DFT results

r²SCAN predicts that trigonal PdPtIn2 (P-3m1) has a density of 11.67 g/cm³, an energy above competing phases of 105 meV/atom, a cohesive energy of 4.15 eV/atom and a states at Fermi level of 0.37 per eV per atom. r²SCAN predicts that tetragonal ThSiO4 (I41/a) has a bulk modulus of 205 GPa. r²SCAN gives a (010)-oriented surface of orthorhombic Ti2AuB (Cmcm) an adsorption energy of whole H2O in r2SCAN of -0.28 eV. the Bethe-Salpeter equation (on r2SCAN's bands) predicts that orthorhombic Hf2Ta2O9 (Ima2) (gap: HSE06) has a binding energy of the lowest singlet exciton by the Bethe-Salpeter equation of 0.597 eV, a separation of the lowest singlet from the first that isn't dark of 0.000 meV and a height of the lowest singlet exciton above the lowest triplet of 26.4 meV. a fit to the RPA's screening (on r2SCAN's bands) gives α-V2O5 (Pmmn) an inverse range of the screening of 1.32 Å⁻¹. r²SCAN gives Sm3Ru2Ge4 (C2/m) (remark: 4f levels left out) a calculated band gap of 0.00 eV. r²SCAN gives a (101)-oriented surface of orthorhombic RbSc3O5 (Pnma) a surface energy of 0.78 J/m2. r2SCAN+rVV10 predicts that HgZn3Se4 (P-43m) has a volume of 23.9 Å³/atom. RPBE gives a (001)-oriented surface of triclinic SnTaS3 (P-1) an adsorption energy of CO by RPBE of -0.01 eV, an adsorption energy of COOH by RPBE of 0.27 eV and an adsorption energy of CO less that of COOH by RPBE of -0.28 eV. r²SCAN predicts that rhombohedral Na3CuTa3NbO12 (R3) has a volume of 11.6 Å³/atom. r²SCAN gives tetragonal Sc2Hf2ZrSi3 (P4/mbm) a volume of 19.1 Å³/atom. r2SCAN+rVV10 gives tetragonal Be2SnGe2As2Te (P-4m2) a formation energy of -0.17 eV/atom.